First-principles data

crystal & symmetry & case & functional & remark & result \\
\hline
CsSiS$_3$ & P-1, #2 & - & PET-OMat-S (machine-learned potential) & - & polycrystalline shear modulus in the Voigt-Reuss-Hill approximation 10.93 GPa; isotropic Young's modulus in the Voigt–Reuss–Hill (VRH) scheme 27.92 GPa; Hill-averaged Poisson ratio 0.277; longitudinal sound speed in the polycrystalline material 3.488 km s⁻¹; v$_t$ (polycrystal) 1.938 km s⁻¹; elastic-constant Debye temperature T$_D$ 208.3 K \\
Pt$_5$NiAg$_4$ & P4/mmm, #123 & - & MACE-MPA-0 (machine-learned potential) & - & polycrystalline shear modulus in the Voigt-Reuss-Hill approximation 50.03 GPa; isotropic Young's modulus in the Voigt–Reuss–Hill (VRH) scheme 134.9 GPa; elastic constant C$_{11}$ 262.3 GPa; elastic constant C$_{12}$ 71.29 GPa; elastic constant C$_{13}$ 120.6 GPa; elastic constant C$_{33}$ 187.2 GPa \\
Ru$_2$PtAl$_4$ & R-3m, #166 & - & MACE-MPA-0 (machine-learned potential) & - & polycrystalline shear modulus in the Voigt-Reuss-Hill approximation 81.66 GPa; isotropic Young's modulus in the Voigt–Reuss–Hill (VRH) scheme 212.8 GPa; elastic constant C$_{11}$ 304.2 GPa; elastic constant C$_{12}$ 121.2 GPa; elastic constant C$_{13}$ 122.9 GPa; elastic constant C$_{33}$ 279.6 GPa \\
CrSbO$_4$ & Cmmm, #65 & - & CHGNet 0.3.0 (machine-learned potential) & - & polycrystalline shear modulus in the Voigt-Reuss-Hill approximation 61.19 GPa; isotropic Young's modulus in the Voigt–Reuss–Hill (VRH) scheme 163.1 GPa; Hill-averaged Poisson ratio 0.333; longitudinal sound speed in the polycrystalline material 6.472 km s⁻¹; v$_t$ (polycrystal) 3.240 km s⁻¹; elastic-constant Debye temperature T$_D$ 482.4 K \\
Hf$_3$Te & I-4, #82 & - & PET-OMAD-S (machine-learned potential) & - & polycrystalline shear modulus in the Voigt-Reuss-Hill approximation 48.70 GPa; isotropic Young's modulus in the Voigt–Reuss–Hill (VRH) scheme 128.6 GPa; elastic constant C$_{11}$ 186.0 GPa; elastic constant C$_{12}$ 101.8 GPa; elastic constant C$_{13}$ 76.57 GPa; elastic constant C$_{33}$ 190.9 GPa \\
Sn3Ge7C6 & R3m & - & MACE-MPA-0 (machine-learned potential) & - & polycrystalline shear modulus in the Voigt-Reuss-Hill approximation 18.77 GPa; isotropic Young's modulus in the Voigt–Reuss–Hill (VRH) scheme 52.75 GPa; elastic constant C$_{11}$ 161.4 GPa; elastic constant C$_{12}$ 70.06 GPa; elastic constant C$_{13}$ 63.72 GPa; elastic constant C$_{33}$ 124.9 GPa \\
ZrNbPt$_2$Pd$_4$ & P4/mmm, #123 & - & SevenNet-0 (machine-learned potential) & - & polycrystalline shear modulus in the Voigt-Reuss-Hill approximation 58.02 GPa; isotropic Young's modulus in the Voigt–Reuss–Hill (VRH) scheme 158.9 GPa; elastic constant C$_{11}$ 310.7 GPa; elastic constant C$_{12}$ 152.3 GPa; elastic constant C$_{13}$ 164.0 GPa; elastic constant C$_{33}$ 251.9 GPa \\
Zn4MnSe4Te & I-4 & - & HSE06 hybrid DFT & - & polycrystalline shear modulus in the Voigt-Reuss-Hill approximation 24.51 GPa; isotropic Young's modulus in the Voigt–Reuss–Hill (VRH) scheme 64.23 GPa; elastic constant C$_{11}$ 83.35 GPa; elastic constant C$_{12}$ 39.84 GPa; elastic constant C$_{13}$ 46.12 GPa; elastic constant C$_{33}$ 77.30 GPa \\
Y$_2$CoRu$_2$ & Immm, #71 & - & MACE-MPA-0 (machine-learned potential) & - & polycrystalline shear modulus in the Voigt-Reuss-Hill approximation 32.63 GPa; isotropic Young's modulus in the Voigt–Reuss–Hill (VRH) scheme 89.06 GPa; Hill-averaged Poisson ratio 0.365; longitudinal sound speed in the polycrystalline material 4.559 km s⁻¹; v$_t$ (polycrystal) 2.102 km s⁻¹; elastic-constant Debye temperature T$_D$ 260.9 K \\
CdMnSn & P4/nmm, #129 & - & MACE-MPA-0 (machine-learned potential) & not the ground state & polycrystalline shear modulus in the Voigt-Reuss-Hill approximation 18.81 GPa; isotropic Young's modulus in the Voigt–Reuss–Hill (VRH) scheme 50.16 GPa; elastic constant C$_{11}$ 77.80 GPa; elastic constant C$_{12}$ 28.13 GPa; elastic constant C$_{13}$ 35.40 GPa; elastic constant C$_{33}$ 105.6 GPa \\
Ta2Mo8AlNi & P-1 & - & PET-OMat-S (machine-learned potential) & - & polycrystalline shear modulus in the Voigt-Reuss-Hill approximation 75.26 GPa; isotropic Young's modulus in the Voigt–Reuss–Hill (VRH) scheme 201.8 GPa; Hill-averaged Poisson ratio 0.341; longitudinal sound speed in the polycrystalline material 5.405 km s⁻¹; v$_t$ (polycrystal) 2.657 km s⁻¹; elastic-constant Debye temperature T$_D$ 354.2 K \\
Ru$_4$FeAl$_3$ & P4/mmm, #123 & - & PET-OMat-S (machine-learned potential) & - & polycrystalline shear modulus in the Voigt-Reuss-Hill approximation 101.8 GPa; isotropic Young's modulus in the Voigt–Reuss–Hill (VRH) scheme 263.5 GPa; Hill-averaged Poisson ratio 0.295; longitudinal sound speed in the polycrystalline material 6.437 km s⁻¹; v$_t$ (polycrystal) 3.473 km s⁻¹; elastic-constant Debye temperature T$_D$ 487.0 K \\
C26H12F6P2S4 & P-1 & - & PET-MAD-S 1.6+D3(BJ) (machine-learned potential) & - & polycrystalline shear modulus in the Voigt-Reuss-Hill approximation 4.70 GPa; isotropic Young's modulus in the Voigt–Reuss–Hill (VRH) scheme 12.37 GPa; Hill-averaged Poisson ratio 0.316 \\
Hf$_3$Ir$_2$PdZnIn$_2$ & Amm2, #38 & - & MACE-MPA-0 (machine-learned potential) & - & polycrystalline shear modulus in the Voigt-Reuss-Hill approximation 48.45 GPa; isotropic Young's modulus in the Voigt–Reuss–Hill (VRH) scheme 128.9 GPa; Hill-averaged Poisson ratio 0.330; longitudinal sound speed in the polycrystalline material 3.790 km s⁻¹; v$_t$ (polycrystal) 1.908 km s⁻¹; elastic-constant Debye temperature T$_D$ 241.7 K \\
Cd$_2$Zn$_5$S$_7$ & R3m, #160 & - & PET-OMat-S (machine-learned potential) & - & polycrystalline shear modulus in the Voigt-Reuss-Hill approximation 27.28 GPa; isotropic Young's modulus in the Voigt–Reuss–Hill (VRH) scheme 71.41 GPa; elastic constant C$_{11}$ 97.23 GPa; elastic constant C$_{12}$ 45.33 GPa; elastic constant C$_{13}$ 38.28 GPa; elastic constant C$_{33}$ 123.2 GPa \\
Cd$_2$HfZrN$_4$ & P2/m, #10 & - & DFT (PBEsol) & - & polycrystalline shear modulus in the Voigt-Reuss-Hill approximation 64.75 GPa; isotropic Young's modulus in the Voigt–Reuss–Hill (VRH) scheme 174.4 GPa; Hill-averaged Poisson ratio 0.347; longitudinal sound speed in the polycrystalline material 5.509 km s⁻¹; v$_t$ (polycrystal) 2.666 km s⁻¹ \\
Zr$_4$C$_2$NO & R-3m, #166 & - & SevenNet-l3i5 (machine-learned potential) & - & polycrystalline shear modulus in the Voigt-Reuss-Hill approximation 94.64 GPa; isotropic Young's modulus in the Voigt–Reuss–Hill (VRH) scheme 247.4 GPa; elastic constant C$_{11}$ 352.6 GPa; elastic constant C$_{12}$ 151.1 GPa; elastic constant C$_{13}$ 145.8 GPa; elastic constant C$_{33}$ 331.4 GPa \\
Sc$_2$Ge$_2$O$_7$ & C2/m, #12 & pressurized to 9 GPa & r2SCAN meta-GGA & - & polycrystalline shear modulus in the Voigt-Reuss-Hill approximation 59.06 GPa; isotropic Young's modulus in the Voigt–Reuss–Hill (VRH) scheme 159.1 GPa; Hill-averaged Poisson ratio 0.347; longitudinal sound speed in the polycrystalline material 7.546 km s⁻¹; v$_t$ (polycrystal) 3.656 km s⁻¹ \\
BaMg$_2$AsBi & Cm, #8 & Cm-type order, 61% pairs of dissimilar atoms & PET-OMat-S (machine-learned potential) & - & polycrystalline shear modulus in the Voigt-Reuss-Hill approximation 22.92 GPa; isotropic Young's modulus in the Voigt–Reuss–Hill (VRH) scheme 56.61 GPa; highest zone-center phonon frequency of the computed cell 254.5 1/cm; energy per atom referenced to the Cm-ordered phase with 50% unlike pairs -8.013 meV atom⁻¹; Hill-averaged Poisson ratio 0.235; longitudinal sound speed in the polycrystalline material 3.645 km s⁻¹ \\
SrIr$_2$Si$_2$ & I4/mmm, #139 & - & PET-OMAD-S (machine-learned potential) & - & polycrystalline shear modulus in the Voigt-Reuss-Hill approximation 86.04 GPa; isotropic Young's modulus in the Voigt–Reuss–Hill (VRH) scheme 206.7 GPa; elastic constant C$_{11}$ 261.8 GPa; elastic constant C$_{12}$ 94.67 GPa; elastic constant C$_{13}$ 62.94 GPa; elastic constant C$_{33}$ 137.7 GPa \\
NiIrGe$_2$ & P2$_1$/m, #11 & - & PET-OMat-S (machine-learned potential) & - & polycrystalline shear modulus in the Voigt-Reuss-Hill approximation 52.97 GPa; isotropic Young's modulus in the Voigt–Reuss–Hill (VRH) scheme 142.3 GPa; Hill-averaged Poisson ratio 0.343; longitudinal sound speed in the polycrystalline material 4.434 km s⁻¹; v$_t$ (polycrystal) 2.165 km s⁻¹; elastic-constant Debye temperature T$_D$ 296.6 K \\
Ca$_4$ZnCu$_5$Ga$_2$ & Amm2, #38 & - & PET-OMAD-S (machine-learned potential) & - & polycrystalline shear modulus in the Voigt-Reuss-Hill approximation 30.79 GPa; isotropic Young's modulus in the Voigt–Reuss–Hill (VRH) scheme 79.50 GPa; Hill-averaged Poisson ratio 0.291; longitudinal sound speed in the polycrystalline material 4.402 km s⁻¹; v$_t$ (polycrystal) 2.390 km s⁻¹; elastic-constant Debye temperature T$_D$ 305.6 K \\
Ba7Al3O2 & Cmmm & - & SevenNet-l3i5 (machine-learned potential) & - & polycrystalline shear modulus in the Voigt-Reuss-Hill approximation 10.11 GPa; isotropic Young's modulus in the Voigt–Reuss–Hill (VRH) scheme 26.84 GPa; Hill-averaged Poisson ratio 0.328; longitudinal sound speed in the polycrystalline material 2.980 km s⁻¹; v$_t$ (polycrystal) 1.509 km s⁻¹; elastic-constant Debye temperature T$_D$ 156.2 K \\
InGa$_3$SbAs$_3$ & P1, #1 & - & DFT (PBEsol) & - & polycrystalline shear modulus in the Voigt-Reuss-Hill approximation 33.61 GPa; isotropic Young's modulus in the Voigt–Reuss–Hill (VRH) scheme 84.88 GPa; Hill-averaged Poisson ratio 0.263; Vickers hardness H$_V$ from an empirical formula 5.074 GPa; longitudinal sound speed in the polycrystalline material 4.370 km s⁻¹; v$_t$ (polycrystal) 2.478 km s⁻¹ \\
W$_4$Ru$_5$Ag & C2/m, #12 & - & PET-MAD-S 1.6 (machine-learned potential) & - & polycrystalline shear modulus in the Voigt-Reuss-Hill approximation 111.6 GPa; isotropic Young's modulus in the Voigt–Reuss–Hill (VRH) scheme 294.5 GPa; Hill-averaged Poisson ratio 0.319; longitudinal sound speed in the polycrystalline material 5.255 km s⁻¹; v$_t$ (polycrystal) 2.708 km s⁻¹; elastic-constant Debye temperature T$_D$ 368.4 K \\
TiCo$_4$Al$_3$ & P4/mmm, #123 & - & PET-OMat-S (machine-learned potential) & - & polycrystalline shear modulus in the Voigt-Reuss-Hill approximation 77.46 GPa; isotropic Young's modulus in the Voigt–Reuss–Hill (VRH) scheme 202.4 GPa; elastic constant C$_{11}$ 253.9 GPa; elastic constant C$_{12}$ 119.0 GPa; elastic constant C$_{13}$ 153.8 GPa; elastic constant C$_{33}$ 207.6 GPa \\
Ag$_2$SnCl$_6$ & R-3, #148 & - & r²SCAN+D3(BJ) & - & polycrystalline shear modulus in the Voigt-Reuss-Hill approximation 9.56 GPa; isotropic Young's modulus in the Voigt–Reuss–Hill (VRH) scheme 24.70 GPa; elastic constant C$_{11}$ 43.64 GPa; elastic constant C$_{12}$ 22.67 GPa; elastic constant C$_{13}$ 7.98 GPa \\
Ni$_5$Cu & P-6m2, #187 & - & EAM (force field) & - & polycrystalline shear modulus in the Voigt-Reuss-Hill approximation 71.66 GPa; isotropic Young's modulus in the Voigt–Reuss–Hill (VRH) scheme 185.0 GPa; elastic constant C$_{11}$ 285.0 GPa; elastic constant C$_{12}$ 125.8 GPa; elastic constant C$_{13}$ 68.64 GPa; elastic constant C$_{33}$ 246.1 GPa \\
MgGeAl$_2$In$_2$O$_8$ & Cm, #8 & - & MACE-MPA-0 (machine-learned potential) & - & polycrystalline shear modulus in the Voigt-Reuss-Hill approximation 47.34 GPa; isotropic Young's modulus in the Voigt–Reuss–Hill (VRH) scheme 126.6 GPa; Hill-averaged Poisson ratio 0.337; longitudinal sound speed in the polycrystalline material 6.137 km s⁻¹; v$_t$ (polycrystal) 3.045 km s⁻¹; elastic-constant Debye temperature T$_D$ 446.8 K \\
Ag$_3$Cd$_2$PO$_6$ & C2/m, #12 & - & r2SCAN meta-GGA & - & polycrystalline shear modulus in the Voigt-Reuss-Hill approximation 32.50 GPa; isotropic Young's modulus in the Voigt–Reuss–Hill (VRH) scheme 89.94 GPa; Hill-averaged Poisson ratio 0.384; longitudinal sound speed in the polycrystalline material 4.959 km s⁻¹; v$_t$ (polycrystal) 2.155 km s⁻¹ \\
CaMgHg$_2$Al$_2$ & P-3m1, #164 & - & SevenNet-0 (machine-learned potential) & - & polycrystalline shear modulus in the Voigt-Reuss-Hill approximation 16.22 GPa; isotropic Young's modulus in the Voigt–Reuss–Hill (VRH) scheme 43.60 GPa; elastic constant C$_{11}$ 91.21 GPa; elastic constant C$_{12}$ 55.95 GPa; elastic constant C$_{13}$ 32.61 GPa; elastic constant C$_{33}$ 43.55 GPa \\
AuAgS4 & P2/c & - & PET-OMat-S (machine-learned potential) & - & polycrystalline shear modulus in the Voigt-Reuss-Hill approximation 14.12 GPa; isotropic Young's modulus in the Voigt–Reuss–Hill (VRH) scheme 36.75 GPa; Hill-averaged Poisson ratio 0.301; longitudinal sound speed in the polycrystalline material 2.995 km s⁻¹; v$_t$ (polycrystal) 1.598 km s⁻¹; elastic-constant Debye temperature T$_D$ 190.6 K \\